{"compound": "aluminum nitride (AlN)", "system": "beryllium–silicon complex (BeAl–SiAl), charge 0, atom: Be with 4 N at 1.79 to 2.01 Å, part of the defect", "method": "r2SCAN", "Bader charge of Be (ground state) [e]": 1.70}
{"compound": "tetragonal TiAlN2", "space_group": "I41/amd", "system": "beryllium interstitial defect (Be(i)), atomically ordered alloy", "method": "r2SCAN", "Bader charge of Be [e]": 1.65, "magnetic moment of Be [μB]": 0, "relaxation volume [Å³]": 9.2, "shortest Be-N distance [Å]": 1.67, "shortest Be-Al distance [Å]": 2.09, "shortest Be-Ti distance [Å]": 2.10}
{"compound": "hexagonal tungsten carbide (WC)", "space_group": "P-6m2", "system": "interstitial beryllium (Be(i)) diffusion", "method": "r2SCAN", "Bader charge of Be (at the transition state) [e]": 1.47, "magnetic moment of Be (at the transition state) [μB]": 0, "relaxation volume (at the transition state) [Å³]": 8.2, "shortest Be-C distance (at the transition state) [Å]": 1.69, "shortest Be-W distance (at the transition state) [Å]": 2.15}
{"compound": "α-beryllium oxide", "system": "fluorine–lithium complex (FO–LiBe), defect charge of 0", "method": "r2SCAN", "Bader charge of Be (mean over 3 atoms 2.2 Å from the defect's centre) [e]": 1.73, "Bader charge of O (one atom 2.2 Å from the defect's centre) [e]": -1.69, "Bader charge of O (mean over 2 atoms 2.3 Å from the defect's centre) [e]": -1.69, "Bader charge of Be (mean over 2 atoms 2.8 Å from the defect's centre) [e]": 1.72, "Bader charge of O (mean over 2 atoms 3.2 Å from the defect's centre) [e]": -1.72, "Bader charge of O (mean over 2 atoms 3.4 Å from the defect's centre) [e]": -1.72}
{"compound": "orthorhombic iridium monosilicide (IrSi)", "space_group": "Pnma", "system": "interstitial beryllium (Be(i)) diffusion, lattice parameters b < a < c", "method": "r2SCAN", "Bader charge of Be (at the transition state) [e]": 1.59, "magnetic moment of Be (at the transition state) [μB]": 0, "relaxation volume (at the transition state) [Å³]": 11.6, "shortest Be-Ir distance (at the transition state) [Å]": 2.03, "shortest Be-Si distance (at the transition state) [Å]": 2.05}
{"compound": "zinc-blende boron nitride", "system": "beryllium–carbon complex (BeB–CN), charge 0, atom: Be with 3 N at 1.59 Å and 1 C at 2.04 Å, part of the defect", "method": "r2SCAN", "Bader charge of Be (ground state) [e]": 1.66}
{"compound": "hexagonal palladium silicide (Pd2Si)", "space_group": "P-62m", "system": "beryllium diffusion by exchange with a vacancy, substitutional on the Pd site, paired with V_Pd", "method": "r2SCAN", "Bader charge of Be (in the lowest state) [e]": 1.53, "magnetic moment of Be (in the lowest state) [μB]": 0, "relaxation volume (in the lowest state) [Å³]": -9.2, "shortest Be-Si distance (in the lowest state) [Å]": 2.46, "shortest Be-Pd distance (in the lowest state) [Å]": 2.54}
{"compound": "hexagonal niobium nitride (NbN)", "space_group": "P-6m2", "system": "beryllium diffusion by exchange with a vacancy, substitutional on the Nb site, paired with V_Nb", "method": "r2SCAN", "Bader charge of Be (in the lowest state) [e]": 1.72, "magnetic moment of Be (in the lowest state) [μB]": 0.05, "relaxation volume (in the lowest state) [Å³]": -7.4, "shortest Be-N distance (in the lowest state) [Å]": 1.71}